DFT results

- As6O5Cl8 (P1): DFT-r2SCAN volume 25 Å³ per atom
- AlFe₈Y₃ (R3m): DFT-r2SCAN largest atomic moment 2.79 μB, magnetisation 1.00 T, size of the spin polarisation at Fermi level 2 %, lead of parallel spins over the best other order 32 meV per magnetic atom